DFT results

When LaHfF7 (P2_1) is calculated with r²SCAN, the elastic constant (C11) is 77.1 GPa, the elastic constant (C12) is 47.0 GPa, the elastic constant (C13) is 25.8 GPa, the elastic constant (C22) is 50.6 GPa, the elastic constant (C23) is 15.9 GPa and the elastic constant (C33) is 112 GPa.